The Cd_Ga–V_Ga complex in 3C-GaP (ground-state configuration in each charge state) was studied in HSE (remark: the pair may not be bound; not checked against measurements), where its lowest eigenvalue of the elastic dipole tensor in charge state -3, with the Fermi level at the VBM (positive for lattice expansion) equals -9.0 eV, its intermediate principal value of the force dipole tensor (elastic dipole, positive for dilation of the crystal) in the -3 charge state, EF at the valence band top equals 1.1 eV and its elastic dipole tensor, max. principal value (q = -3, EF at VBM, > 0 for expansion) equals 1.4 eV. Within r²SCAN, the N_O–Si_Al complex in sapphire (Al2O3) (ground-state configuration in each charge state) (remark: not checked against measurements) is found to have a P_min (q = 0), lowest principal value of the elastic dipole tensor Pij (P > 0 for expansion) of -2.5 eV, a middle principal value of the elastic dipole tensor Pij at q = 0 (positive = expands the crystal) of -1.5 eV and a highest principal component of the elastic dipole tensor, P_max (charge state 0, positive for expansion of the host) of -0.1 eV. Within HSE, the S_C–Ti_Si complex in 4H-SiC (ground-state configuration in each charge state) (remark: not checked against measurements) is found to have a lowest eigenvalue of the elastic dipole tensor in charge state +1, with the Fermi level at the VBM (positive for lattice expansion) of 7.9 eV, an intermediate principal value of the force dipole tensor (elastic dipole, positive for dilation of the crystal) in the +1 charge state, EF at the valence band top of 26.9 eV and an elastic dipole tensor, max. principal value (q = +1, EF at VBM, > 0 for expansion) of 28.8 eV. Within HSE, the Mg_Si–Mg_Si complex in alpha-quartz SiO2 (ground-state configuration in each charge state) (remark: not checked against measurements) is found to have a lowest eigenvalue of the elastic dipole tensor in charge state -2, with the Fermi level at the VBM (positive for lattice expansion) of -5.2 eV, an intermediate principal value of the force dipole tensor (elastic dipole, positive for dilation of the crystal) in the -2 charge state, EF at the valence band top of 6.1 eV and an elastic dipole tensor, max. principal value (q = -2, EF at VBM, > 0 for expansion) of 16.6 eV. N on O's site next to Ti on Hf's site in HfZrO4 (Pc) (an ordered alloy, in its lowest form at each charge) was studied in HSE (remark: not checked against measurements), where its lowest eigenvalue of the elastic dipole tensor in charge state +1, with the Fermi level at the VBM (positive for lattice expansion) equals -5.5 eV, its intermediate principal value of the force dipole tensor (elastic dipole, positive for dilation of the crystal) in the +1 charge state, EF at the valence band top equals -1.2 eV and its elastic dipole tensor, max. principal value (q = +1, EF at VBM, > 0 for expansion) equals 2.6 eV. The Ca_Ga–Cd_Ga complex in α-GaN (ground-state configuration in each charge state) was studied in r²SCAN (remark: not checked against measurements), where its lowest eigenvalue of the elastic dipole tensor in charge state -1, with the Fermi level at the VBM (positive for lattice expansion) equals 20.3 eV, its intermediate principal value of the force dipole tensor (elastic dipole, positive for dilation of the crystal) in the -1 charge state, EF at the valence band top equals 24.9 eV and its elastic dipole tensor, max. principal value (q = -1, EF at VBM, > 0 for expansion) equals 25.1 eV. The Zr_Ga–O_i complex in β-Ga2O3 (No. 12) (ground-state configuration in each charge state) was studied in DD-r²SCAN (remark: the pair may not be bound; the supercell may bias an open shell's anisotropy; not checked against measurements), where its lowest eigenvalue of the elastic dipole tensor in charge state +2, with the Fermi level at the VBM (positive for lattice expansion) equals 16.3 eV, its intermediate principal value of the force dipole tensor (elastic dipole, positive for dilation of the crystal) in the +2 charge state, EF at the valence band top equals 21.0 eV and its elastic dipole tensor, max. principal value (q = +2, EF at VBM, > 0 for expansion) equals 23.6 eV. The Al_C–Be_C complex in cubic diamond (C) (ground-state configuration in each charge state) was studied in DD-r²SCAN, where its P_min (q = 0), lowest principal value of the elastic dipole tensor Pij (P > 0 for expansion) equals 8.9 eV, its middle principal value of the elastic dipole tensor Pij at q = 0 (positive = expands the crystal) equals 32.9 eV and its highest principal component of the elastic dipole tensor, P_max (charge state 0, positive for expansion of the host) equals 41.8 eV. Within HSE, the N_O–Sr_Hf complex in HfO2 (No. 29) (ground-state configuration in each charge state) (remark: not checked against measurements) is found to have a lowest eigenvalue of the elastic dipole tensor in charge state -1, with the Fermi level at the VBM (positive for lattice expansion) of 12.8 eV, an intermediate principal value of the force dipole tensor (elastic dipole, positive for dilation of the crystal) in the -1 charge state, EF at the valence band top of 20.3 eV and an elastic dipole tensor, max. principal value (q = -1, EF at VBM, > 0 for expansion) of 24.0 eV. The Ca_Zr–Cl_O complex in baddeleyite (ZrO2) (ground-state configuration in each charge state) was studied in r²SCAN (remark: not checked against measurements), where its lowest eigenvalue of the elastic dipole tensor in charge state -1, with the Fermi level at the VBM (positive for lattice expansion) equals 3.6 eV, its intermediate principal value of the force dipole tensor (elastic dipole, positive for dilation of the crystal) in the -1 charge state, EF at the valence band top equals 14.9 eV and its elastic dipole tensor, max. principal value (q = -1, EF at VBM, > 0 for expansion) equals 30.1 eV.